DFT results

1. tetragonal Rh2CaP2(001) surface (space group I4/mmm): r2SCAN surface formation energy 0.99 J m-2
2. cubic Sn3P4(110) surface (space group P-43m): r2SCAN surface formation energy 0.57 J m-2
3. Cu2CdSiTe2Se2 (space group Fmm2), (100) surface: r2SCAN+rVV10 surface formation energy 0.64 J m-2
4. orthorhombic CdAgCsTe2(001) surface (space group Pnma): r2SCAN+rVV10 surface formation energy 0.36 J m-2
5. cubic Ti2ZrN4(100) surface (space group Fd-3m): r2SCAN surface formation energy 0.80 J m-2
6. Zn2SiO4 (space group R-3), (01-12) surface: r2SCAN surface formation energy 1.34 J m-2
7. cubic Al2PtLi(110) surface (space group Fm-3m): r2SCAN surface formation energy 1.28 J m-2
8. BiNbO4 (space group C2/c), (110) surface: r2SCAN surface formation energy 0.46 J m-2